First-principles data

Calculations on Ru$_{2}$Ir [#194] with PBEsol yield a theoretical density of 16.06 g cm⁻³ and a Fermi-level density of states of 1.02 per eV per atom.
With r²SCAN, we obtain for GaRh3O6 [Pc] a theoretical density of 7.59 g cm⁻³ and an E$_{coh}$ per atom of 4.79 eV per atom.
With r²SCAN, we obtain for LiGe [P2/m] a theoretical density of 4.24 g cm⁻³, a decomposition energy ΔE$_{d}$ (compound minus competing phases) of 51 meV per atom, an E$_{coh}$ per atom of 2.98 eV per atom and a Fermi-level density of states of 0.23 per eV per atom. Experimentally, LiGe (I41/a) has a density of 3.75 g/cm³.
With r²SCAN, we obtain for chalcopyrite CaGeN$_{2}$ a theoretical density of 4.43 g cm⁻³, a decomposition energy ΔE$_{d}$ (compound minus competing phases) of 6 meV per atom and an E$_{coh}$ per atom of 4.67 eV per atom.
With r²SCAN, we obtain for BaPd2Al2 [P4/nmm] a theoretical density of 6.23 g cm⁻³, a decomposition energy ΔE$_{d}$ (compound minus competing phases) of 70 meV per atom, an E$_{coh}$ per atom of 4.17 eV per atom and a Fermi-level density of states of 0.55 per eV per atom.
Calculations on Mg6NbO8 [Cmme] with r²SCAN yield a theoretical density of 3.96 g cm⁻³, a decomposition energy ΔE$_{d}$ (compound minus competing phases) of 57 meV per atom and an E$_{coh}$ per atom of 5.53 eV per atom.
Calculations on Be4SeO7 [P63mc] with r²SCAN yield a theoretical density of 3.73 g cm⁻³, a decomposition energy ΔE$_{d}$ (compound minus competing phases) of 90 meV per atom and an E$_{coh}$ per atom of 5.25 eV per atom.
Calculations on Sn3Se4 [R-3m] with optB86b-vdW yield a theoretical density of 6.04 g cm⁻³, a decomposition energy ΔE$_{d}$ (compound minus competing phases) of 8 meV per atom and a Fermi-level density of states of 0.41 per eV per atom.